First-principles data

Formula, Space group, Method, ΔH_mix relative to SrPb3 (Pm-3m) and CaPb3 (Pm-3m) [meV/atom]
cubic ordered Sr0.25Ca0.75Pb3, "Im-3m, No. 229", r²SCAN, -0.264